1. rutile SnO2 in P4_2/mnm, no. 136, Sn vacancy, charge -2, spin 1, about Ci symmetry, nucleus: Sn with 6 O at 1.97 to 2.11 Å, 3.41 Å from the atom with the most spin, mean of 2 alike: HSE06 (remark: this charge is never the stable one; the isotropic part lacks core polarization) isotropic ¹¹⁹Sn hyperfine coupling constant A_iso 7.98 MHz, anisotropic ¹¹⁹Sn hyperfine coupling constant b (A∥ = a + 2b) -0.58 MHz
2. O2 adsorbed on Ru(0001), with a full layer of H in fcc hollows, coverage 0.99 per nm², intact: rev-vdW-DF2 (remark: not checked against measurements; at best metastable, as a reacted form is lower in r2SCAN+rVV10; a bond of the surface opens) adsorbate binding energy Eb (more negative = stronger binding) -0.74 eV
3. clean Si(111)-2×2 with adatoms, reaction NH3(g) → NH2* + H* (dissociative adsorption; NH2 goes to the Si adatom and H to the Si rest atom) at an adatom and the nearest rest atom (bare Si and bare Si), 1.54 nm² surface cell: r2SCAN+rVV10 (remark: not checked against measurements) product energy relative to the isolated reactants -2.12 eV
4. α-quartz SiO2 in P3221, Ga on Si's site, charge +1, spin 1, about C1 symmetry, nucleus: Si with 4 O at 1.58 to 1.69 Å, 1.69 Å from the atom with the most spin, the lower in isotropic coupling's size of 2 such: DD-PBE0 on HSE06 geometries (remark: HSE06, which gave the structure, may spread the hole too far) spin-up minus spin-down electron count in the atom's Voronoi cell -0.014 electrons
5. the gas-phase ion-pair formation e⁻ + SiFI3 → SiFI2⁺ + I⁻ + e⁻: CCSD(T)//ωB97X-D3(BJ) (remark: not checked against measurements) 0 K thermochemical limit for the reaction 7.51 eV
6. aqueous conversion of [Ge(C2H3O2)(OH)3(H2O)] (trigonal bipyramidal, singlet, ligand bound by 1 carboxyl O) to [Ge(C2H4O2)(OH)4] (trigonal bipyramidal, singlet, ligand bound by 1 carboxyl O, protonated at carboxyl O), balanced by liquid water; ligand, in any protonation state: acetate: PBE0-D3(BJ)/SMD//B3LYP-D4 with no outer waters (remark: not checked against measurements) ΔG⦵ at 25 °C 0.5 kJ/mol
7. a free-standing (110) film of 8 cation layers cut from cubic (fluorite, Fm-3m) CeO2, with 2 H2O taken up on each face per 42 Å² cell: LDA on r2SCAN+rVV10 geometries (remark: not checked against measurements; sensitive to the arrangement of H) magnitude of the vacuum-level offset between the two faces 0.00 eV
8. gaseous PHCl2, name: dichlorophosphine: PBE0-D3(BJ)//ωB97X-D3(BJ) (remark: not checked against measurements) adiabatic IE 9.48 eV, adiabatic electron affinity Eea 1.39 eV, vertical electron detachment energy of the anion 3.78 eV
9. beta-Si3N4, interstitial H paired with B at the Si position, lowest formation energy configuration for each q: HSE06 (remark: the pair may not be bound; not checked against measurements) ΔE^f (q = -2, EF = Ev, hydrostatic, ΔV/V0 = -1.5%) -17 meV, ΔE^f (q = -2, EF = Ev, hydrostatic, ΔV/V0 = +1.5%) 2 meV, formation enthalpy change of the defect in charge state -2 with -2% equibiaxial strain in the (001) plane, Fermi energy at the valence-band edge 110 meV, formation enthalpy change of the defect in charge state -2 with +2% equibiaxial strain in the (001) plane, Fermi energy at the valence-band edge -241 meV, formation energy at -1% strain under [100] uniaxial stress relative to the unstrained crystal, charge state -2, energetically most favourable orientation, Fermi level at the valence band maximum -10 meV, formation energy at +1% strain under [100] uniaxial stress relative to the unstrained crystal, charge state -2, energetically most favourable orientation, Fermi level at the valence band maximum -84 meV
10. monoclinic HfO2 in P21/c, C on Hf's site, neutral, C relaxed off the site, like an interstitial beside a vacancy, averaged over directions: HSE06 (partly with r2SCAN force constants) + T-matrix and Boltzmann transport (remark: the same calculation in r2SCAN missed its lab check; the host's anharmonic force constants fit less well than usual) phononic thermal conductivity at room temperature with 1 × 10¹⁷ defects per cubic centimeter 13.0 W m⁻¹ K⁻¹, lattice thermal conductivity at room temperature for a defect concentration of 1 × 10¹⁸ cm⁻³ 13.0 W m⁻¹ K⁻¹, κ_lat(300 K) at a defect concentration of 1×10¹⁹ cm⁻³ 12.5 W m⁻¹ K⁻¹, κ_latt(300 K) at a defect concentration of 1×10²⁰ cm⁻³ 9.41 W m⁻¹ K⁻¹, phonon thermal conductivity at room temperature and a defect density of 1 × 10²¹ cm⁻³ 4.39 W m⁻¹ K⁻¹
11. gas-phase dissociation InEt2(hmds)⁺ → InEt2⁺ + hmds, hmds: bis(trimethylsilyl)amido: ωB97M-V//ωB97X-D3(BJ) (remark: not checked against measurements) ΔE_diss(0 K) 1.97 eV
12. gaseous TiCl4(SMe2), name: tetrachloro(dimethyl sulfide)titanium: r2SCAN-D4//ωB97X-D3(BJ) (remark: not checked against measurements) ionization energy without geometry relaxation 9.32 eV, adiabatic ionization energy (cation is a weakly bound complex of fragments) 8.49 eV, vertical first electron affinity 1.77 eV, adiabatic electron affinity Eea 2.27 eV, vertical electron detachment energy of the anion 2.52 eV
13. zinc-blende InP in F-43m, interstitial Mg, in the lowest form on its migration path: r2SCAN (remark: this method missed its lab check) elastic dipole P at charge +2, Fermi level at the valence band maximum, with Pij = P δij (positive for expansion of the host) 8.3 eV
14. amorphous In-Ga-O with In:Ga = 1:1, O atom (bonded to 1 In and 2 Ga; 3.01 Å from the defect) at interstitial H (charge +1; as a hydroxyl; nearest metals In at 2.7 Å, In at 2.7 Å, In at 2.7 Å, Ga at 3.0 Å and In at 3.3 Å): r2SCAN (remark: such values missed their lab check; a learned potential made the glass) ¹⁷O C_Q 4.61 MHz, quadrupolar asymmetry parameter ηQ 0.53
15. isolated system of one neutral chlorine atom and one neutral osmium atom, CM-frame energies, classical scattering off the repulsive wall of the lowest electronic state found: scalar-relativistic r2SCAN (remark: not checked against measurements) momentum-transfer cross section at 100 eV 4.04 Å², momentum-transfer cross section at 300 eV 2.57 Å², momentum-transfer cross section at 1000 eV 1.40 Å², momentum-transfer cross section at 3000 eV 0.719 Å²
16. (H2)_i in amorphous In–Ga–Zn–O (In:Ga:Zn = 2:1:3): HSE06 (relaxed in HSE06) (remark: a learned potential made the glass; not checked against measurements) site-to-site standard deviation of the lowest barrier for splitting H2 into one metal-bonded hydrogen and a hydroxyl group in a single hop (sites beside voids, charge 0) 0.18 eV, standard deviation across sites next to voids of the minimum single-jump diffusion barrier of H2 (q = 0) 0.37 eV
17. w-BeO:Mg with Mg at 41.7% of cation sites, cell and ions relaxed to zero stress, single Be28Mg20O48 SQS cell: PBEsol (remark: not checked against measurements) static k value perpendicular to the c-axis at fixed strain 8.81, static relative permittivity εr along c at constant strain 9.80, high-frequency relative permittivity ε∞ perpendicular to c 3.12, electronic dielectric constant along [0001] 3.16
18. Cu(111) surface carrying 13.7 adsorbed sulfur atoms per nm², with no termination before adsorption, surface unit cell of 0.66 nm²: RPBE//r2SCAN+rVV10 (remark: a rebuilt layer, which a real surface needn't reach; r2SCAN+rVV10 missed its lab check on level shifts) E_vac − EF 4.88 eV, Δφ vs. the unmodified surface 0.22 eV
19. CoSi2 in Fm-3m, no. 225, randomly distributed substitutional Si on Co sites, Co-site fraction 36%, overall site fraction 12.1/100, no phonons, direction-averaged: PBEsol + Kubo-Greenwood (remark: not checked against measurements; a cell changed shape, which a film might not allow) residual electrical resistivity 132 μΩ cm, residual electrical resistivity normalized by defect concentration 11 μΩ cm per % of sites
20. Yb-doped tetragonal (P42/nmc) HfO2 with Yb on 6.25% of cation sites and compensating vacancies on 1.56% of O sites, cell and ions relaxed to zero stress, single Hf30Yb2O63 SQS cell: PBEsol (remark: not checked against measurements) mean electronic dielectric constant 5.13
21. InAs (F-43m) with Te on 3.12% of the As sites (5.6×10²⁰ cm⁻³), periodic array of neutral dopants, at the undoped r2SCAN+rVV10 lattice: r2SCAN (remark: not checked against measurements; rough, as the carriers share unlike valleys) average linear lattice strain if the cell were allowed to relax 0.430 %, fractional lattice constant change divided by dopant number density 7.74 Å3, calculated lattice-strain component of ΔEg upon doping -0.071 eV
22. gaseous Co(CO)3, name: tricarbonylcobalt: binary-encounter-Bethe (BEB) theory on Hartree-Fock orbitals with an ωB97M-V threshold (remark: not checked against measurements; Hartree-Fock's electronic state may differ from DFT's) Maxwellian-averaged ionization rate coefficient at an electron temperature of 2 eV 3.9e-16 m³/s, Maxwellian-averaged ionization rate coefficient at an electron temperature of 3 eV 2.1e-15 m³/s, Maxwellian-averaged ionization rate coefficient at an electron temperature of 5 eV 1.1e-14 m³/s, Maxwellian-averaged ionization rate coefficient at an electron temperature of 10 eV 5.6e-14 m³/s
23. surface reaction MoO2Cl2* + Si* → MoO2Cl* + SiCl* on the Si-terminated Mo3Si(110) surface: r2SCAN+rVV10//rev-vdW-DF2 (remark: this method puts whole depositions too far uphill) reaction energy E_rxn, non-interacting separate adsorbates -0.08 eV
24. solid SbF3, molecular crystal, space group Ama2, 2 formula units per primitive cell: rev-vdW-DF2 (remark: the crystal's bond lengths may be wrong, to judge by measurements) Sb-F bond length (avg.) 2.010 Å, shortest non-bonded Sb...F distance between molecules 2.47 Å, nearest Sb–Sb distance between neighbouring molecules 4.36 Å, nearest F–F distance between neighbouring molecules 2.73 Å
25. the reaction Ta(NH2)I* → Ta(NH)I* + H* on N-terminated ε-TaN(10-11): RPBE//rev-vdW-DF2 (remark: this method puts whole depositions too far uphill) reaction energy E_rxn, non-interacting separate adsorbates -1.00 eV
26. the reaction cyclo[CH(Si)CHCHCHCH]* → (Cp)* + Si* on Si-terminated ZrSi2(021) (axes c < a < b): optB88-vdW//rev-vdW-DF2 (remark: the same calculation in rev-vdW-DF2 missed its lab check; the saddle has no imaginary mode on a rigid slab) activation barrier relative to the adsorbed reactant 0.33 eV
27. the reaction CH3C(CH3)N* → CH3C(CH2)N* + H* on Ni/Si-terminated NiSi(111): harmonic transition-state theory on optB88-vdW//rev-vdW-DF2 (remark: the same calculation in rev-vdW-DF2 missed its lab check on barriers) log₁₀ of the forward rate constant kf (s⁻¹) at 200 °C 4.9, log₁₀ of the forward rate constant kf (s⁻¹) at 300 °C 6.5, log₁₀ of the forward rate constant kf (s⁻¹) at 400 °C 7.5, log10 kb (s⁻¹ per site, unit coverages) at 300 °C 1.7
28. AlH2(CH3) on Al-terminated Al3Ta(110): detailed balance with unit sticking on rev-vdW-DF2 (remark: this method missed its lab check on binding energies) common logarithm of the desorption rate coefficient k_des in s⁻¹ at 200 °C -4.7, common logarithm of the desorption rate coefficient k_des in s⁻¹ at 300 °C -0.8, common logarithm of the desorption rate coefficient k_des in s⁻¹ at 400 °C 1.9
29. shorted thin-film capacitor of wurtzite-structured Al0.75Sc0.25N(0001) with Si-terminated CoSi2(111) as top and bottom electrodes, 8 cation planes thick, ordered alloy with zigzag chains of the rarer cation, fluorite-type CoSi2 strained to fit the film, abrupt single-domain model, planes counted from the interface that the polarization points away from: r2SCAN+rVV10 (remark: not checked against measurements; an electrode reconstructed) out-of-plane polar cation–anion displacement δz in cation plane 1 0.53 Å, out-of-plane polar cation–anion displacement δz in cation plane 2 0.56 Å, out-of-plane polar cation–anion displacement δz in cation plane 3 0.56 Å, out-of-plane polar cation–anion displacement δz in cation plane 4 0.56 Å, out-of-plane polar cation–anion displacement δz in cation plane 5 0.56 Å, out-of-plane polar cation–anion displacement δz in cation plane 6 0.55 Å
30. amorphous In-Zn-O with In:Zn = 1:1, O atom (bonded to 3 In; 3.43 Å from the defect) at interstitial H (charge -1; as a hydroxyl; nearest metals In at 2.7 Å, In at 2.7 Å, In at 2.9 Å, In at 3.1 Å and Zn at 3.1 Å): r2SCAN (remark: not checked against measurements; a learned potential made the glass; it may ionize in a larger cell; metals trap two of the electrons, and in HSE06 such forms are almost never as stable as charge +1; includes a lasting rearrangement of the glass; without the cell's charged background, about 0.2 eV higher per unit of positive charge; with the core hole its sign may differ) O 1s binding energy shift in the initial-state approximation, relative to the O mean in the pristine film -0.29 eV, initial-state oxygen 1s core-electron binding energy minus that of the same atom without the defect -0.37 eV
31. MoO2F2 adsorbed on Mo(110) precovered with 10.7 H per nm², 1.12 nm² cell: r2SCAN+rVV10//rev-vdW-DF2 (remark: the same calculation in rev-vdW-DF2 missed its lab check on clean surfaces) adsorption energy ΔE_ads (exothermic negative) -4.03 eV
32. NH2/OH/NH-terminated a-Si2N2O (1.7, 3.4 and 3.4 groups/nm², respectively), etch step (*NH)2(*O)SiF + HF(g) → (*NH)(*O)SiF2 + *NH2 (HF breaking the Si-N back bond), before its 1.71 Å bond breaks, the reacting Si has bonded neighbors F at 1.59 Å, O at 1.64 Å and N at 1.69 and 1.71 Å, simulation cell area 1.18 nm²: RPBE//r2SCAN+rVV10 (remark: not checked against measurements; its edge-sharing tetrahedra may be unusually reactive; one patch of a glass that a learned potential made; one site of one small amorphous model; the surface is metastable, as it has a lower form) ΔE (separated reactants → product) -0.69 eV